Calculated properties

Q: What does DD-r²SCAN give for As on N's site next to a vacancy of N in wurtzite GaN (space group P63mc) (net spin 0 μB at charge +1 and 1 μB at charge 0, in a metastable form at charge +1)?
A: The ΔQ (+1/0) is 3.16 amu^½ Å and the largest shift in atomic position between the relaxed +1 and 0 charge states is 0.21 angstrom.

Q: What does harmonic transition-state theory on r²SCAN+rVV10//rev-vdW-DF2 give for SiH2I2* → SiH2I* + I* on Co/Si-terminated CoSi(100) with 3.2 Me-amd per nm² (1.56 nm² cell, Me-amd: N,N'-dimethylacetamidinate) (remark: the same calculation in rev-vdW-DF2 missed its lab check on clean surfaces' barriers; it may split as it lands; the layer has a lower arrangement that the search missed; the saddle has no imaginary mode on a rigid slab; the saddle is mainly another motion than the bond's breaking; the slab's lower magnetic state isn't used)?
A: The log10 of the rate constant of the forward reaction in s⁻¹ at 200 °C is 8.5, the log10 of the rate constant of the forward reaction in s⁻¹ at 300 °C is 9.1 and the log10 of the rate constant of the forward reaction in s⁻¹ at 400 °C is 9.5.

Q: What does r²SCAN+rVV10 give for the reaction Si-Si + CH3OH → Si-OCH3 + H-Si of one molecule with one Si-Si bond in non-crystalline SiC hydrogenated to 42 at.% H (cell formula Si40C44H60) (at one 2.47 Å bond picked as typical, with the attacked Si bonded to 3 C and 1 Si, and the leaving Si to 3 C and 1 Si at angles of 94°, 119° and 126° to the bond) (remark: this method missed its lab check on reaction energies; the glass is a bond-switching model)?
A: The energy of reaction from the separated gas molecule and glass, negative when energetically favored is 0.70 eV.

Task: estimate the r²SCAN on HSE06 geometries result for the Be_Al-Be_Al complex in AlN (charge -1, spin 1/2, about Cs symmetry, nucleus: N with 1 Be at 1.71 Å and 3 Al at 1.88 Å, 3.22 Å from the atom with the most spin) (remark: in a test radical the isotropic part was over 25% off the all-electron value).
Answer: isotropic ¹⁴N hfcc 2.42 MHz and ¹⁴N anisotropic hyperfine constant b (A∥ = a + 2b) 1.26 MHz

Q: What does HSE06 on r²SCAN geometries give for a Zn atom (bonded to 3 O and 1 H; to 4 O without the defect; 1.80 Å from the defect) at an O vacancy holding one H (charge -1; as H on metal; the missing O was bonded to 1 In, 1 Ga and 2 Zn; nearest metals Ga at 1.9 Å, Zn at 2.1 Å, In at 2.4 Å, Zn at 2.6 Å and In at 3.3 Å) in amorphous 1:1:4 indium-gallium-zinc oxide (remark: such values missed their lab check; a learned potential made the glass; it may ionize in a larger cell; metals trap two of the electrons, and in HSE06 such forms are almost never as stable as charge +1)?
A: The ⁶⁷Zn NQCC (C_Q) is -25.0 MHz.

Q: What does HSE06+D3(BJ)//r²SCAN+rVV10 give for cluster of 6 Nb atoms on freestanding single-layer MoS2 with one S vacancy per 16 top-layer S sites (unreacted with the surface) (remark: the same calculation in r2SCAN+rVV10 missed its lab check; rests on an intact structure that is metastable against reacting with the surface; the program warned about an electronic state; the flat form isn't level)?
A: The ΔE(upright or heaped − flat-lying) is -1.09 eV.

Task: estimate the HSE06 ΔSCF on r²SCAN+rVV10 geometries result for a C atom (in CH3AlCl; bonded to 3 H and Al) of reacted AlMe2Cl (split into CH3AlBrCl (with Br from the slab, with no bond to the surface) and CH3 (on Si)) on silicon (100) surface in the 2×1 reconstruction with one bromine atom bonded to each dimer atom (coverage 0.85 per nm²) (remark: its lab check passed, but had no case like this; other products may be lower).
Answer: EB(C 1s) (adsorbate-free surface E_vac = 0, calibrated to one experimental line) 288.43 eV

Q: What does LAK on r²SCAN geometries give for an O atom (bonded to 2 In and 2 Zn; to 1 In and 2 Zn without the defect; 2.90 Å from the defect) at interstitial H (charge -1; as H on metal; nearest metals Zn at 1.7 Å, In at 1.9 Å, Zn at 2.9 Å, Zn at 3.4 Å and Ga at 3.5 Å) in amorphous In-Ga-Zn oxide (In:Ga:Zn = 2:1:3) (remark: such values missed their lab check; a learned potential made the glass; usually not the lowest form at this charge; includes a lasting rearrangement of the glass)?
A: The ¹⁷O C_Q is 1.72 MHz.

Task: estimate the PBEsol on r²SCAN+rVV10 geometries result for an orthorhombic (Pca2_1) Hf0.5Zr0.5O2(001) ferroelectric capacitor with Ta-terminated TaN(111) electrodes at zero bias (8 cation planes thick, ordered alloy, rock-salt TaN strained to fit the film, abrupt single-domain model, polarization counted from cubic fluorite, with 1/2 O removed and 1/2 N added for each outermost cation at its top interface) (remark: not checked against measurements; an electrode reconstructed).
Answer: areal energy difference ΔE/A (polarised up minus polarised down) 0.81 J/m2

Task: estimate the rev-vdW-DF2 result for the transition state for N diffusion into Al/Rh-terminated RhAl(110) (1.3 N atoms/nm², between its most stable site up to 2.15 Å deep and that 2.15 to 4.3 Å deep).
Answer: h_N above the clean-surface top atomic plane -2.75 angstrom, distance from the nitrogen atom to its nearest aluminum neighbor 1.85 angstrom, distance from the nitrogen atom to its nearest rhodium neighbor 1.99 angstrom and Bader charge on N -1.65 e

Q: What does r²SCAN+rVV10 give for one He atom in amorphous phase of GeO2 (at one cell's bottleneck, in a ring of 6 Ge and 6 O atoms, centred 2.1 Å from the nearest atom of the undisturbed glass, closest contact He to O 2.43 Å, at the transition state) (remark: a learned potential made the glass)?
A: The Bader charge on He is -0.02 e, the maximum displacement d_max of any glass atom is 0.43 angstrom and the glass strain energy is 0.07 eV.

Task: estimate the RPBE result for Re_2/CoSi2(111) (bare, Si-Co-Si-terminated) (lowest form found, unreacted with the surface) (remark: the same calculation in r2SCAN+rVV10 missed its lab check; rests on an intact structure that is metastable against reacting with the surface).
Answer: energy gain per atom on clustering of isolated adatoms (positive if clustering is favorable) -1.54 eV, energy required to detach a single atom from the cluster onto the bare surface as an isolated adatom -3.09 eV, E_form per atom (vs. bulk metal) 2.19 eV and E_bind per atom, free-atom reference (positive = stable) 4.86 eV

Task: estimate the G0W0@ωB97X-D3(BJ)//ωB97X-D3(BJ) result for gaseous SnMe3(NHtBu) (name: (tert-butylamido)trimethyltin) (remark: not checked against measurements).
Answer: electron binding energy of occupied level 8, numbered downward from the highest with degenerate levels taken together 14.1 eV, electron binding energy of occupied level 9, numbered downward from the highest with degenerate levels taken together 14.7 eV, electron binding energy of occupied level 10, numbered downward from the highest with degenerate levels taken together 15.1 eV, electron binding energy of occupied level 11, numbered downward from the highest with degenerate levels taken together 15.8 eV, electron binding energy of occupied level 12, numbered downward from the highest with degenerate levels taken together 18.1 eV and electron binding energy of occupied level 13, numbered downward from the highest with degenerate levels taken together 22.0 eV

Task: estimate the rev-vdW-DF2 on r²SCAN+rVV10 geometries result for the reaction Ge-Se + H2O → Ge-OH + H-Se of one molecule with one Ge-Se bond in amorphous GeSe (at one 2.37 Å bond picked as typical, with the attacked Ge bonded to 2 Se and 2 Ge, and the leaving Se to 2 Ge at an angle of 107° to the bond) (remark: the same calculation in r2SCAN+rVV10 missed its lab check on reaction energies; a learned potential made the glass).
Answer: energy of reaction from the separated gas molecule and glass, negative when energetically favored 1.00 eV

Q: What does LAK on r²SCAN geometries give for a Zn atom (neighbours O at 1.94, 1.98 and 2.16 Å; H at 1.60 Å; nearest metal Zn at 2.86 Å; 1.6 Å from the defect) at an O vacancy with one H 2.8 Å away (charge -1; as H on metal; the missing O was bonded to 2 Ga and 2 Zn; the metals nearest to the vacant site are Ga at 1.5 Å, Ga at 1.6 Å, Zn at 2.5 Å, Zn at 2.8 Å and Ga at 3.6 Å) in low-density amorphous InGaZnO4 (5.24 g/cm³) (remark: such values missed their lab check; a learned potential made the glass; metals trap two of the electrons, and in HSE06 such forms are almost never as stable as charge +1)?
A: The ⁶⁷Zn NQCC (C_Q) is 27.4 MHz and the ηQ is 0.72.

Task: estimate the r²SCAN result for H_i in a-In-Ti-O (In:Ti = 5:1) (155-atom sample no. 1) (remark: a learned potential made the glass; not checked against measurements; the RPA puts such levels lower in energy).
Answer: charge transition level ε(+1/-1) below the CBM using the lowest-energy site of each charge state (-1 state restricted to the hydride) -1.00 eV and defect level +1/-1 below EC (positive = below the CBM), with each charge state at its minimum-energy site -0.53 eV

Task: estimate the r²SCAN+rVV10 result for one Nb atom on free-standing monolayer 1H-WS2 with O in place of one S of the upper face (at the transition state for passing through).
Answer: r_min(Nb–W) 2.53 angstrom and sheet deformation energy 8.58 eV

Task: estimate the HSE06 on r²SCAN geometries result for R3m InGaZnO4 with 11.1% of the In atoms replaced by Sc (1.4×10²¹ cm⁻³) (crystal with Ga and Zn in separate layers, periodic array of neutral dopants, at the undoped r2SCAN lattice, no spin-orbit coupling) (remark: not checked against measurements).
Answer: doped-to-undoped conduction band velocity ratio at the filling level for one electron per dopant, corrected for supercell band folding 0.98, spectral weight retained by the unfolded CB at the energy that one electron per dopant would fill it to 97 %, Sc character of the conduction band at the Fermi level corresponding to one electron per dopant 0.8 % and wavefunction weight of the undoped conduction band on the replaced atom, at the nominal Fermi level for one electron per impurity atom 2.9 %

Q: What does r²SCAN+rVV10 give for a 5-atom Pd cluster on bare wurtzite ZnO(10-10) (lowest flat-lying form) (remark: the flat form isn't level)?
A: The shortest Pd-Pd bond length in the cluster is 2.50 angstrom, the minimum distance to surface O atoms is 2.08 angstrom, the total Bader charge of the cluster is 0.18 e, the Σm_Hirshfeld over the cluster atoms (spin only) is 0.0 μB and the cluster–substrate binding energy excluding the relaxation of the detached cluster (positive = bound) is 6.83 eV.

Task: estimate the PBEsol at r²SCAN's lattice result for the point defect F_Te in CdTe (charge -1, C2v symmetry, local vibrational mode: the 2nd highest of 2) (remark: may lie within the host's longitudinal optical band).
Answer: harmonic frequency calculated in the 64-atom host supercell with one k-point 158 cm^-1

Q: What does LC-ωPBE-D3(BJ)/SMD//B3LYP-D4 give for the water-only wet step that hydrolyses the Si-O bond of Si(OH)3-OSi(CH3)3 (silylated oxide or low-k film cluster model) (3 further explicit waters, in pure water, an alternative to the lowest path found, associative path) (remark: this method missed its lab check)?
A: The ΔG‡ at 25 °C (maximum rise in G from the reactants or any prior minimum) is 101.2 kJ/mol.

Q: What does rev-vdW-DF2//r²SCAN+rVV10 give for the reaction O(surface) + 1/2 S2(g) → S(surface) + 1/2 O2(g) on initially bare rutile SnO2(110), after replacing 0.8 O per nm² by S (1.29 nm² cell) (remark: not checked against measurements; sensitive to the slab's thickness)?
A: The mean energy of reaction for building up this coverage from zero is 0.97 eV.

Q: What does harmonic transition-state theory on RPBE//rev-vdW-DF2 give for CH3(ads) → CH2(ads) + H(ads) on Al-terminated Ni2Al3(10-11)?
A: The log10 of the rate constant of the forward reaction in s⁻¹ at 200 °C is -2.4, the log10 of the rate constant of the forward reaction in s⁻¹ at 300 °C is 0.2, the log10 of the rate constant of the forward reaction in s⁻¹ at 400 °C is 1.9 and the log10 of the reverse rate coefficient in s⁻¹ per surface site at 300 °C, for unit coverages of the reacting species is 0.3.

Task: estimate the DD-r²SCAN result for Cl on O's site next to Si on Al's site in α-Al2O3 (space group R-3c) (in its lowest form at each charge) (remark: the pair may not be bound; its two charges lie on unlike sites or axes; not checked against measurements).
Answer: E(+2/0) - E_VBM 7.41 eV, pressure coefficient of ε(+2/0) − EV 27 meV/GPa and linear pressure coefficient of E_CBM − ε(+2/0) 23 meV/GPa

Q: What does B2GP-PLYP-D3(BJ)//ωB97X-D3(BJ) give for gaseous CoCp(NMe3)⁺ (quartet, cation of: (cyclopentadienyl)(trimethylamine)cobalt) (remark: the doublet is spin-contaminated, so the true gap may differ much)?
A: The doublet-state electronic energy with respect to the quartet state is 0.66 eV.

Task: estimate the r²SCAN result for Zr on Si's site in TaSi2 (space group P6222).
Answer: Bader charge on Zr 1.22 e, local magnetic moment on Zr 0 μB, relaxation volume 12.6 Å3, shortest zirconium-silicon distance 2.68 angstrom and shortest zirconium-tantalum distance 2.74 angstrom

Q: What does HSE06 give for the H_i-S_C complex in cubic diamond (C) (in its lowest form at each charge) (remark: a charge isn't stable at this strain)?
A: The E_f(ε) − E_f(0) for charge state q = -1 with EF at the VBM, biaxial strain ε = -2% in the (001) plane, most favorable orientation is 840 meV and the E_f(ε) − E_f(0) for charge state q = -1 with EF at the VBM, biaxial strain ε = +2% in the (001) plane, most favorable orientation is -1668 meV.

Q: What does LAK on r²SCAN geometries give for an O atom (bonded to 2 In and 2 Zn; 3.16 Å from the defect) at an O vacancy (charge +2; the missing O was bonded to 2 In and 2 Zn; nearest metals In at 2.2 Å, Zn at 2.3 Å, Zn at 2.5 Å, In at 2.7 Å and Zn at 2.9 Å) in In-Zn-O in the amorphous phase (In:Zn at. ratio 1:1) (remark: such values missed their lab check; a learned potential made the glass; includes a lasting rearrangement of the glass)?
A: The ¹⁷O C_Q is -2.19 MHz.

Q: What does r²SCAN give for a N_3≡Zn configuration, Zn substituting for the dangling-bond Ga, near the interface of SiO2 on the polar Al0.25Ga0.75N faces (0.6 Å into the Al0.25Ga0.75N from interface 1, the metal face, (0001), of Al0.25Ga0.75N against SiO2) (remark: one site in one model; not checked against measurements)?
A: The passivation reaction energy (negative if exothermic) exchanging atoms with hcp Zn and α-Ga (Fermi level at mid-gap of Al0.25Ga0.75N) is 0.35 eV.

Task: estimate the r²SCAN result for the point defect Sr_La in hexagonal La2O3 (charge -1).
Answer: O Bader charge (mean of 3 atoms, 2.4 Å from defect centre) -1.38 e, net Bader charge of one oxygen atom located 2.6 Å from the centre of the defect -1.38 e, O Bader charge (mean of 2 atoms, 2.8 Å from defect centre) -1.45 e, net Bader charge of one oxygen atom located 2.9 Å from the centre of the defect -1.45 e, net Bader charge of one oxygen atom located 3.6 Å from the centre of the defect -1.37 e and La Bader charge (mean of 6 atoms, 3.8 Å from defect centre) 2.07 e

Q: What does r²SCAN give for Sn-doped monoclinic Hf0.5Zr0.5O2 (P21/c) with 6.25% of cation sites substituted (clamped to the polar phase's (111) plane at +2% biaxial strain, in its own lowest orientation, one quasi-random Hf15Zr15Sn2O64 cell) (remark: not checked against measurements)?
A: The relative energy with respect to the ferroelectric Pca2_1 film is -9.9 meV per formula unit.

Task: estimate the HSE06 result for interstitial C near the interface of nitrided SiO2 on the polar faces of 4H-SiC (0.6 Å into the amorphous SiO2 from interface 2, the C face, (000-1), of 4H-SiC against nitrided SiO2, bonded to 2 C at charge +2, bonded to 1 C + 3 Si at charge -2) (remark: one site in one model; its depth differs with its charge).
Answer: net spin moment of the cell at charge -1 1 μB, distance from the C atom to its nearest bonded neighbour, C, charge state -1 1.494 angstrom, partial charge of the carbon atom from intrinsic atomic orbitals, charge state -1 -0.81 e and largest atomic Hirshfeld spin population, on C, charge state -1 0.45 μB